First-principles data

Compound; Symmetry; Case; Method; Remark; Result
PrBO3; Pnma; Mg on Pr's site, in the growth that favours it most; r2SCAN with HSE06 band edges; -; defect formation energy with EF halfway between the VBM and CBM 1.03 eV
UAl2; Fd-3m; -; r2SCAN; -; D(EF) with spin-orbit interaction 1.51 per eV per atom
BiSnBS4; P21; substitutional silicon impurity at the boron site (Si_B); r2SCAN+rVV10 with HSE06 band edges; -; "trap level Et − Ev (+/0) 1.25 eV; trap depth Ec − Et (+/0) 0.80 eV; trap level Et − Ev (0/-) 1.59 eV; trap depth Ec − Et (0/-) 0.47 eV"
tetragonal Y2Ge2O7; -; (001) surface, terminated by half a plane of Y2Ge2O2 over O, from the bulk band edges; HSE06; -; CBM depth below vacuum 1.44 eV
strontium yttrium silver selenide (SrYAgSe3); Cmcm; (001) surface, terminated by half a plane of SrAgSe over Se, from the bulk band edges; r2SCAN+rVV10; -; E_vac − E_VBM 4.96 eV
monoclinic LaTaO4; P21/c; (012) surface, terminated by O over 2 O, from the bulk band edges; r2SCAN; -; E_vac − E_VBM 6.94 eV
SnB2O3F2; P31m; fluorine interstitial (F_i), growth conditions giving the lowest defect formation energy; r2SCAN+rVV10 with HSE06 band edges; -; defect formation energy with EF halfway between the VBM and CBM 1.12 eV
InLaO3; Ia-3; random solid solution; r2SCAN; The cell didn't keep the structure that is given, since its atoms moved up to 0.9 Å from their sites, so its values are those of a distorted form; "average In–O bond length 2.24 Å; average La–O bond length 2.42 Å"
titanium oxide (Ti4O5); I4/m; -; r2SCAN; -; heat of formation -2.95 eV atom⁻¹
silver copper aluminum oxide (AgCuAl2O4); P-6m2; hydrogen at an interstitial site (H_i); r2SCAN with HSE06 band edges; -; "number of singly occupied orbitals in the +1 charge state 0.00; number of singly occupied orbitals in the 0 charge state 1; number of singly occupied orbitals in the -1 charge state 0.00"
h-BN; P63/mmc; vacancy of B next to a vacancy of N; r2SCAN; "the host may rearrange around v_B–v_N(-2); v_B can rearrange into a lower defect"; pair binding energy (positive means attraction) for V_B′′ + V_N× ⇌ (V_B-V_N)′′ 5.38 eV
Y-Al compound Y5Al; P4/mmm; (100) surface, terminated by half a plane of Y2Al over 3 Y; r2SCAN; -; mean in-plane tensile surface stress 0.7 N/m
iron chromium selenide (FeCr2Se4); C2/m; (001) surface, terminated by Se over Cr; r2SCAN; -; "site-projected magnetic moment of the outermost Cr atoms 2.81 μB; site-projected magnetic moment of the outermost Fe atoms 3.43 μB"
Zn0.371Cd0.629Se; F-43m; random solid solution; HSE06; -; "calculated energy gap including spin-orbit interaction 1.67 eV; calculated Eg bowing factor 0.39 eV"
scandium manganese gallium germanide (Sc3MnGa3Ge2); P-62m; Ga_Ge–Ge_Ga double antisite, charge: 0; r2SCAN; -; energy cost of swapping two nearby atoms 0.45 eV
BaAg2PdF6; C2/m; K on Ba's site; r2SCAN with HSE06 band edges; -; "number of singly occupied orbitals in the 0 charge state 1; number of singly occupied orbitals in the -1 charge state 0.00"